First-principles data

bare (0001) surface of α-Al$_{2}$O$_{3}$, reaction WF5* → WF4* + F* (further dissociation; following WF6 → WF5* + F*; the grafted W is bonded to three O of the surface), 1.37 nm² supercell by rev-vdW-DF2//r2SCAN+rVV10 (remark: not checked against measurements; a lower path may exist; the starting surface has a lower form) => energy barrier 0.05 eV, reverse activation energy 0.50 eV, energetic span of the reaction path (largest rise from any state to a later one) 0.05 eV
Sc-substituted Pbca Hf$_{0.5}$Zr$_{0.5}$O$_{2}$ (antipolar orthorhombic), Sc/(all cations) = 12.5%, compensating O vacancy site fraction = 3.12%, +2% biaxial strain relative to the polar phase's (111) plane, lowest-energy orientation for this phase, one Hf$_{14}$Zr$_{14}$Sc$_{4}$O$_{62}$ SQS cell by GGA-PBEsol (remark: not checked against measurements) => short lattice constant of the pseudocubic cell 5.059 angstrom, middle pseudocubic lattice parameter 5.116 angstrom, longest cell edge in the pseudocubic setting 5.239 angstrom
regular Si-Si bond with added N near the interface of SiO$_{2}$ on Si(001), within non-crystalline SiO$_{2}$, 0.2 Å from interface no. 2 by TASK (remark: one site in one model; its rebonding leaves an atom further out short of a bond; the same calculation in HSE06 missed its lab check) => Fermi energy relative to the Si VBM at which charge states 0 and -1 are equally stable 0.89 eV
2H-AlN, Hf substituting for Al next to Hf substituting for Al ($\mathrm{Hf_{Al}}$–$\mathrm{Hf_{Al}}$), charge -1, spin 1/2, about Cs symmetry, nucleus: Al with 4 N at 1.77 to 1.90 Å, 3.32 Å from the atom with the most spin by PBEsol on HSE06 geometries (remark: the isotropic part lacks core polarization) => isotropic hyperfine parameter a for ²⁷Al 33.7 MHz, ²⁷Al anisotropic hyperfine constant b (A∥ = a + 2b) 2.30 MHz
monoclinic HfO2 [P21/c], Sn on Hf's site next to interstitial O, charge +1, spin 1/2, about C1 symmetry, nucleus: O with 1 O at 1.37 Å and 2 Hf at 2.16 to 2.55 Å, part of the defect and with the most spin by HSE => smallest-magnitude principal value of the ¹⁷O hyperfine tensor 53.3 MHz, ¹⁷O A-tensor eigenvalue of intermediate magnitude 55.2 MHz, largest-magnitude principal value of the ¹⁷O hyperfine tensor -252 MHz, core correction A$_{1c}$ to the ¹⁷O Fermi-contact hyperfine coupling 88.0 MHz
W(110) with 7.1 F atoms per nm² coadsorbed with a pre-existing (2×1) half monolayer of O in three-fold hollow sites, 1.13 nm² supercell by RPBE//r2SCAN+rVV10 (remark: a rebuilt layer, which a real surface needn't reach; r2SCAN+rVV10 missed its lab check on level shifts) => electron work function 5.76 eV, work function change upon surface modification 0.92 eV
BAs [F-43m, No. 216], Cd on B's site at the As core of the 90° Shockley partial, Burgers vector 1/6⟨112⟩, line along ⟨110⟩, glide plane (111), core structure: glide set, with the double-period reconstruction, one defect per 13.5 Å of line by r²SCAN => distance between cadmium and its closest atom in the bulk, charge -1 2.39 angstrom, net charge on the cadmium atom from Löwdin population analysis, for the bulk defect with total charge -1 1.34 e
gaseous MgPh2⁺, doublet, cation of: diphenylmagnesium by ωB97X-D3(BJ) => Hirshfeld charge on Mg 0.61 e, least positive Hirshfeld charge on one phenyl ligand -0.21 e, most positive Hirshfeld charge on one phenyl ligand 0.60 e, Hirshfeld spin on Mg 0.01, lowest Hirshfeld spin population on one phenyl ligand 0.00, highest Hirshfeld spin population on one phenyl ligand 0.99
AlSb [F-43m], interstitial Mg, charge +2, no free-carrier scattering, 1e20 defects/cm³, 300 K, relaxation-time approximation by r2SCAN + T-matrix and Boltzmann transport (remark: this method missed its lab check on dopants that give free carriers; the defect's scattering is probably a little low) => cut-off frequency below which phonon modes account for 50% of the lattice heat conduction 1.3 THz, mean free path below which phonons carry 50% of the heat 400 nm
gas-phase dissociative electron attachment e⁻ + LaH(iPr)2 → La(iPr)2 + H⁻ by B2GP-PLYP-D3(BJ)//ωB97X-D3(BJ) (remark: not checked against measurements) => thermochemical reaction threshold ΔE(0 K) 2.37 eV
Si$_{2}$H$_{6}$* dissociation to 2 SiH$_{3}$* on the Si-terminated (112) surface of tetragonal MoSi$_{2}$ with 19.4 Mo adatoms per nm², supercell area of 1.24 nm² by r2SCAN+rVV10//rev-vdW-DF2 (remark: the same calculation in rev-vdW-DF2 missed its lab check on clean surfaces' barriers; the surface itself rearranges; an adsorbed state may be short-lived; the layer rearranges into a lower form than its reference; the path may rise further; only an estimate, as no saddle converged; further bonds break past the saddle) => activation energy of the reverse reaction from the separately adsorbed products 2.70 eV
Si-O bond breaking in the Al silicate model anion SiF$_{3}$-OAl(OH)$_{3}$⁻ by HF in aqueous solution, explicit solvation by 3 further H2O, 1 mol dm⁻³ etchant, by an associative mechanism by PBE0-D3(BJ)/SMD//B3LYP-D4 (remark: this method missed its lab check; the change with temperature is unreliable; the metal has fewer neighbors than in many solids, so may react far more easily than its film; the metal may hold too few waters; forms with a further bridge, which can be much lower, were left out) => base-10 logarithm of the per-bond Eyring rate in s⁻¹ at 80 °C and an etchant concentration of 1 mol L⁻¹ 7.4
hydroxylated (101) face of α-cristobalite SiO$_{2}$ with 4.9 OH nm⁻² present as single silanols, band of the Si-O stretch of OH bonded to Si (one mode per cell) at the reacting site before the step O-HfCl(OH)2* + H2O → O-Hf(OH)3* + HCl (earlier: HfCl4 binds at O-H and loses Cl as HCl, then H2O replaces the grafted group's Cl with OH, releasing HCl (twice)), 1.6 nm² surface cell by rev-vdW-DF2 (remark: not checked against measurements) => infrared intensity per cell for polarization perpendicular to the surface 49 km/mol
Me2NH/TiC(100) (clean surface), molecular adsorbate, areal density 0.82 nm⁻² by r2SCAN+rVV10 (remark: this method missed its lab check) => E$_{ads}$ (negative for stable adsorption) -1.15 eV
amorphous indium zinc oxide with an atomic In:Zn ratio of 1:2, O atom (bonded to 1 In and 3 Zn; 3.50 Å from the defect) at an O vacancy holding two H (charge +2; as one H on metal and a hydroxyl; the missing O was bonded to 1 In and 3 Zn; nearest metals Zn at 1.9 Å, Zn at 2.0 Å, In at 2.2 Å, Zn at 2.2 Å and Zn at 2.8 Å) by LAK on r2SCAN geometries (remark: such values missed their lab check; a learned potential made the glass) => nuclear quadrupole coupling constant C_Q of ¹⁷O 1.59 MHz
single Fe adatom at a close-packed step on the Rh(100) surface by transition-state theory on PBEsol (remark: the same calculation in r2SCAN+rVV10 missed its lab check on barriers) => jump rate per path over the step edge to the lower terrace at 25 °C 3.1e-10 s⁻¹, jump rate per path over the step edge to the lower terrace at 100 °C 8.4e-06 s⁻¹, jump rate per path over the step edge to the lower terrace at 250 °C 0.97 s⁻¹, jump rate per path over the step edge to the lower terrace at 400 °C 620 s⁻¹
an O vacancy with added 2 F near the interface of amorphous Al2O3 on β-Ga2O3(-201), 0.7 Å into the amorphous Al2O3 from interface 2 by r²SCAN (remark: one site in one model; includes a wider rearrangement of the stack; not checked against measurements) => total energy gain from adding 2 free F atoms, charge state +1 throughout 9.14 eV, total energy gain from adding 2 free F atoms, charge state 0 throughout 11.76 eV, binding energy (positive if bound) relative to 2 free F atoms (Fermi level at the CBM of β-Ga2O3) 11.76 eV
MoN [Pnma, No. 62], vacancy-assisted In migration, on the Mo site, paired with a V_Mo, axes b < c < a by r²SCAN (remark: not checked against measurements; the perfect host can distort, which makes this less sure; a structure wasn't relaxed in its final electronic state; activation energies built on it missed their lab check) => activation energy for migration in the [010] direction 3.25 eV, upper limit of the migration energy within the (100) plane 3.59 eV, upper limit on the migration energy for diffusion in all three dimensions 3.73 eV, peak energy of the highest impurity–vacancy exchange step, measured from the most strongly bound impurity–vacancy pair 0.56 eV
reactant complex of the gas-phase protolysis WO$_{2}$Cl$_{2}$ + CH$_{3}$C(O)OH → WO$_{2}$(CH$_{3}$C(O)O)Cl + HCl, spin singlet by PW6B95-D3(BJ)//ωB97X-D3(BJ) (remark: not checked against measurements) => enthalpy relative to the separated reactants at 298 K -63.3 kJ/mol
a single Sb adatom on bare MgO(100) by GGA-PBEsol (remark: the same calculation in r2SCAN+rVV10 missed its lab check on barriers; assumes that the spin changes freely along the path) => adatom migration barrier for hopping in the most favorable direction 0.529 eV
a-InGaZnO$_{4}$ surface at a coverage of 6.9 OH/nm², band of the O-H stretch of weakly hydrogen-bonded OH bonded to Ga (one mode per cell) at the reacting site before the step O-H* + Si(OEt)4 → O-Si(OEt)3* + EtOH, 1.2 nm² surface cell by GGA-PBEsol (remark: not checked against measurements; one small patch, and a learned potential made the glass) => infrared intensity per cell for polarization perpendicular to the surface 0.0 km/mol
amorphous In-Zn oxide (In:Zn = 1:1), In atom (with a share of the trapped electrons; neighbours O at 2.08, 2.12, 2.47 and 2.56 Å; nearest metal Zn at 2.54 Å; 1.86 Å from the defect) at an O vacancy holding one H (charge -1; as H on metal; the missing O was bonded to 1 In and 2 Zn; nearest metals Zn at 1.7 Å, In at 1.9 Å, Zn at 2.0 Å, Zn at 3.1 Å and Zn at 3.4 Å) by HSE06 ΔSCF on r2SCAN geometries (remark: not checked against measurements; a learned potential made the glass; it may ionize in a larger cell; metals trap two of the electrons, and in HSE06 such forms are almost never as stable as charge +1; without the cell's charged background, about 0.2 eV higher per unit of positive charge) => In 3d core-level shift (CLS) from the mean In binding energy in the pristine film -0.76 eV
Hf$_{0.5}$Zr$_{0.5}$O$_{2}$ (polar orthorhombic Pca2₁) doped with Sr on 6.25% of the cation sublattice and charge-balanced by vacancies on 3.12% of O sites, -2% biaxial strain relative to the polar phase's (111) plane, lowest-energy orientation for this phase, one Hf$_{15}$Zr$_{15}$Sr$_{2}$O$_{62}$ SQS cell by DFT-LDA (remark: not checked against measurements) => relative energy (polar Pca2_1 film = 0) 0.0 meV per formula unit
a-InGaZnO (In:Ga:Zn = 2:1:1), O atom (bonded to 2 In and 2 Zn; 2.68 Å from the defect) at an O vacancy (charge 0; the missing O was bonded to 2 In, 1 Ga and 1 Zn; nearest metals Ga at 2.2 Å, Zn at 2.2 Å, In at 2.3 Å, In at 2.6 Å and In at 3.0 Å) by r²SCAN (remark: such values missed their lab check; a learned potential made the glass; includes a lasting rearrangement of the glass) => nuclear quadrupole coupling constant C_Q of ¹⁷O 2.35 MHz, quadrupolar asymmetry 0.28
InAl$_{3}$P$_{4}$ [P-43m, No. 215], Ca substituting for In ($\mathrm{Ca_{In}}$), atomically ordered alloy by r2SCAN with HSE06 band edges (remark: a further charge may be stable; this method missed its lab check) => highest stable charge state 0.00 e, minimum stable charge q$_{min}$ -1 e
amorphous gallium zinc oxide with an atomic Ga:Zn ratio of 1:1, Ga atom (bonded to 4 O; 3.18 Å from the defect) at an O vacancy holding one H (charge -1; as H on metal; the missing O was bonded to 1 Ga and 3 Zn; nearest metals Zn at 1.7 Å, Zn at 1.9 Å, Ga at 2.2 Å, Zn at 2.6 Å and Ga at 3.2 Å) by LAK on r2SCAN geometries (remark: such values missed their lab check; a learned potential made the glass; metals trap two of the electrons) => ⁷¹Ga C_Q 8.0 MHz
GaAs [F-43m, No. 216], interstitial O at the Ga core of the 30° Shockley partial, Burgers vector 1/6⟨112⟩, line along ⟨110⟩, glide plane (111), core structure: glide set, with its core atoms paired along the line, one defect per 16.0 Å of line by r²SCAN (remark: this method missed its lab check in Si) => segregation energy to the dislocation for charge state 0, sign chosen so that positive means attraction 1.44 eV
reaction 7/2 [Al(N(CH3)2)3]2(g) + [NiCl2]2(g) → Ni2Al3(s) + 4 Al(N(CH3)2)2Cl(g) + 13 CH3NCH2(g) + 13/2 H2(g) by RPBE//rev-vdW-DF2 (remark: this method missed its lab check, putting depositions too far uphill) => ΔE$_{el}$ for the reaction 9.47 eV, free energy change of the reaction at 200 °C, 1 bar of each gas -7.38 eV, free energy change of the reaction at 300 °C, 1 bar of each gas -10.37 eV, free energy change of the reaction at 400 °C, 1 bar of each gas -13.37 eV
OH on Se's site in free-standing monolayer SnSe (puckered) by r2SCAN+rVV10 (remark: such values missed their lab check) => charge-state transition level (+/−) referenced to the VBM 0.87 eV, charge-state transition level (+/−) under the CBM 0.52 eV, (+1/-1) charge transition level relative to the vacuum level -3.78 eV
surface reaction SiI$_{3}$N(CH$_{3}$)$_{2}$(ad) → N(CH$_{3}$)$_{2}$(ad) + SiI$_{3}$(ad) on Si-terminated TiSi$_{2}$(021) (C49 phase, axis order a < c < b) by harmonic transition-state theory on rev-vdW-DF2 (remark: this method missed its lab check on barriers; the surface itself rearranges; an adsorbate has partly split; only an estimate, as no saddle converged) => common logarithm of the rate constant of the back reaction in s⁻¹ per site, at 300 °C and unit coverages -9.5
clean monoclinic ZrO$_{2}$(-111) slab, Cl atom (bonded to Si) of intact adsorbed SiHCl3, 0.75 nm⁻² coverage by r2SCAN ΔSCF on r2SCAN+rVV10 geometries (remark: not checked against measurements; at best metastable, as a reacted form is lower) => E$_{B}$(Cl 2p3/2) − E$_{B}$(Cl 2p3/2, Cl bonded to Si in SiHCl$_{3}$ gas) -2.47 eV, initial-state term of ΔE$_{B}$(Cl 2p3/2) relative to Cl attached to Si in SiHCl$_{3}$ gas -1.11 eV, core-hole screening part of the Cl 2p3/2 CLS relative to Cl bonded to Si in an isolated SiHCl$_{3}$ molecule -1.36 eV
SiCl$_{3}$–H bond-breaking step SiHCl$_{3}$* → SiCl$_{3}$* + H* on Si-terminated NiSi$_{2}$(111) with 1.7 PF$_{3}$ nm⁻² preadsorbed, supercell area of 1.15 nm² by r2SCAN+rVV10//rev-vdW-DF2 (remark: the same calculation in rev-vdW-DF2 missed its lab check on clean surfaces' barriers) => E$_{a}$ from the adsorbed reactant 0.47 eV, transition-state level on the energy profile, with the gas-phase reactant as zero 0.04 eV, transition-state energy relative to that on the clean surface, both referenced to the gas phase -0.16 eV